HSE06 run on (001)-oriented IrInO4 surface (P2/c, no. 13), 10.6 Å thick (remark: doubtful) finished: CBM depth below vacuum = 6.20 eV
r2SCAN run on K5AuCl4 (C2/m), (010) surface, 4.4 Å film finished: CBM depth below vacuum = 1.08 eV
HSE06 run on (100)-oriented Cd2OSe surface (Cmc21, no. 36), 9.3 Å thick finished: CBM depth below vacuum = 4.45 eV
r2SCAN run on (10-10)-oriented InBiSe2 surface (R-3m, no. 166), 6.1 Å thick finished: CBM depth below vacuum = 3.87 eV
PBEsol run on Tl4InI5, (010) slab, roughly 10 angstroms thick finished: CBM depth below vacuum = 3.10 eV
HSE06 run on (100)-oriented Ca4BiTe2I surface (I4/mmm, no. 139), 9.5 Å thick finished: CBM depth below vacuum = 2.40 eV
r2SCAN run on (110)-oriented Rb2RhCo2S4 surface (Fmmm, no. 69), 4.9 Å thick finished: CBM depth below vacuum = 2.46 eV
rMS-RPBEl run on (010)-oriented orthorhombic bismuth vanadium tetraoxide surface, 5.9 Å thick finished: CBM depth below vacuum = 4.33 eV
HSE06 run on (110)-oriented K2VBr6 surface (C2/m, no. 12), 11.7 Å thick finished: CBM depth below vacuum = 5.17 eV
PBEsol run on (11-20)-oriented PdZnF6 surface (R-3, no. 148), 5.0 Å thick finished: CBM depth below vacuum = 7.15 eV
PBEsol run on (11-20)-oriented MgPbF6 surface (R-3, no. 148), 10.6 Å thick finished: CBM depth below vacuum = 6.75 eV
HSE12s run on SnPt3S8 (P2/m), sheet, 2 layers finished: CBM depth below vacuum = 4.60 eV
PBEsol run on (110)-oriented In6HgTe4 surface (P-1, no. 2), 4.0 Å thick finished: CBM depth below vacuum = 4.21 eV
PBEsol run on Cs2PoAt6 (Fm-3m), (111) surface, 6.9 Å film finished: CBM depth below vacuum = 4.23 eV
optPBE-vdW run on Sr2NiO3Cl, (100) film, about 8 Å thick, with Mn for the outermost Ni finished: CBM depth below vacuum = 3.93 eV
r2SCAN run on (100)-oriented NaCd2InS4 surface (I-42m, no. 121), 6.0 Å thick finished: CBM depth below vacuum = 3.86 eV